First-principles data

DFT-LDA gives N2ScY [Pmmn, #59] a Hill shear modulus of 145.5 GPa, an E_Hill of 351.2 GPa, a Hill-averaged Poisson ratio of 0.207, an isotropic aggregate VP of 8.549 km/s, an isotropic aggregate VS of 5.198 km/s and a θD from the mean sound velocity of 737.2 K.
DFT-LDA gives a neutral Sb vacancy in GeBiSbTe4 [R3m] (28-atom cell, from the pure elements) a defect formation enthalpy ΔHf of 1.02 eV.
GGA-PBEsol gives the neutral P vacancy (V_P) (next to 1 Al and 3 Ga) in Al3As4Ga3P2 [P3m1, #156] (36-atom cell, from the pure elements) (remark: doubtful) a defect formation enthalpy ΔHf of 3.44 eV.
RPBE predicts that the (11-20) surface of WC-type TaC [P-6m2] (6.0 Å film) (remark: doubtful: it includes the strain energy of another functional's geometry) has a surface energy of 2.58 J/m2. In the lab, TaC (phase not stated) shows a mean surface energy of 1.29 J/m² (1373 K).
PET-OMat-S (machine-learned potential) gives CoCuNi [C2/m, #12] a ΔHf of 0.05 eV/atom.
GGA-PBE predicts that Lu3Os8Sc [P3m1, #156] has a V/N of 17.2 Å³ per atom.
DFT-LDA predicts that an AlCu(100) slab [C2/m, #12] (11.3 Å film) (remark: doubtful: it includes the strain energy of another functional's geometry) has a surface energy of 1.49 J/m2.
GGA-PBEsol gives the (11-20) surface of RuNi [R-3m] (7.8 Å film) a work function Φ of 4.65 eV.